formula; space group; theory; E_mix (ref. HfTiGe2O8 and HfZrGe2O8, both Imm2) [meV atom⁻¹]
orthorhombic Hf2ZrTiGe4O16; Pmm2; DFT-HSE06; 5.916